Calculated properties

| crystal | symmetry | case | functional | remark | result |
|---|---|---|---|---|---|
| Ru3Cr | Imm2 | neutral Ru antisite on the Cr site (Ru_Cr), periodic cell with 36 atoms | HSE06 hybrid DFT | - | density of states within about 0.4 eV of the Fermi level 0.754 states/eV per atom |
| Al7GaN7As | Pm | - | TASK | - | calculated gap between filled and empty levels 0.863 eV |
| AlNiRuMg | F-43m | - | r²SCAN+rVV10 | - | volume 13.1 Å³/atom |
| NaO2Cl | C2/c | (110) surface, 12.9 Å film | GGA-PBEsol | - | ionization energy 4.78 eV |
| Zn6Cu5Pd | C2/m | - | OFR2 | - | density of states within about 0.4 eV of the Fermi level 0.288 states/eV per atom |
| AuSe6Br2 | P-1 | neutral Se antisite on the Br site (Se_Br), periodic cell with 27 atoms | EV93 | doubtful: the average over energy may be far from the value at the Fermi level itself, and can even change the other way | density of states within about 0.4 eV of the Fermi level 0.302 states/eV per atom |
| Ta2N (ditantalum nitride) | P-31m | Pb dopant on a Ta site (Pb_Ta), 1-in-18 replacement | HSE06 hybrid DFT | - | density of states within about 0.4 eV of the Fermi level 0.282 states/eV per atom |
| Cu9NiPt2 | Cmmm | neutral Ni antisite on the Cu site (Ni_Cu) (site 2 of 4), periodic cell with 24 atoms | r2SCAN meta-GGA | - | density of states within about 0.4 eV of the Fermi level 0.645 states/eV per atom |
| Pt4V | I4/m | (110) surface, 13.0 Å thick film | rMS-RPBEl | - | density of states within about 0.2 eV of the Fermi level 1.251 states/eV per atom |
| Pt9ZrMg2 | P4/mmm | Pd dopant on a Pt site (Pd_Pt) (site 1 of 4), 1-in-18 replacement | HSE06 hybrid DFT | - | density of states within about 0.4 eV of the Fermi level 0.544 states/eV per atom |
| Fe6PdNi5 | Cmmm | - | MACE-MPA-0 (machine-learned potential) | - | shear modulus (Hill average) 78.15 GPa; Young's modulus (Hill average) 204.0 GPa; Poisson's ratio (Hill average) 0.305; longitudinal speed of sound in a polycrystal 5.696 km/s; transverse speed of sound in a polycrystal 3.015 km/s; elastic Debye temperature 440.3 K |
| AlCu5Ni6 | Immm | (001) surface, 10.7 Å thick film | HSE06 hybrid DFT | - | calculated band gap 0.00 eV |
| RbCl2F | P4/mmm | (110) surface, 8.4 Å thick film | r²SCAN+rVV10 | - | ionization energy 6.41 eV |
| Ti4CoCu3 | I4mm | (100) surface, 4.3 Å film | DFT-LDA | - | density of states within about 0.2 eV of the Fermi level 1.013 states/eV per atom |
| GaTi5Sb2 | I4/mcm | neutral Sb vacancy (V_Sb), relative to the pure elements, supercell of 32 atoms | DFT-LDA | doubtful: it includes the strain energy of another functional's geometry | defect formation energy 4.41 eV |
| LuOBr (lutetium oxybromide) | - | Te dopant on a Br site (Te_Br) in a sheet, dopant: Te, 25% | HSE06 hybrid DFT | doubtful | calculated widest gap near the Fermi level 1.204 eV |
| Pb5SSe2Te2 | Imm2 | (100) surface, 8.8 Å thick film | SG4 | - | calculated smallest direct gap 0.711 eV |
| Cd3Hg2S4Se | I-4m2 | - | r²SCAN+D3(BJ) | doubtful: it includes the strain energy of another functional's geometry | energy of formation -0.60 eV/atom |
| CuTa3 | Pm-3n | Nb dopant on a Ta site (Nb_Ta), 1-in-24 replacement | r2SCAN meta-GGA | - | substitution energy -0.08 eV |
| GaPt2Mg4Ge | P-6m2 | (11-20) surface, 8.7 Å thick film | HSE06 hybrid DFT | doubtful: it includes the strain energy of another functional's geometry | surface energy 1.17 J/m2 |
| C15b-type InCu4Yb | - | neutral In antisite on the Yb site (In_Yb), periodic cell with 24 atoms | HSE06 hybrid DFT | - | density of states within about 0.4 eV of the Fermi level 0.364 states/eV per atom |
| InAg2Rh | P4/mmm | neutral In antisite on the Rh site (In_Rh), periodic cell with 32 atoms | r2SCAN meta-GGA | - | density of states within about 0.4 eV of the Fermi level 0.360 states/eV per atom |
| MgCa3O4 | Pmmm | - | GGA-PBEsol | - | calculated widest gap near the Fermi level 3.848 eV; calculated gap between filled and empty levels 3.848 eV |
| AlGaSe3 | Cmc2_1 | 2D sheet, 1 monolayer | r²SCAN+D4 | - | electron affinity 3.89 eV |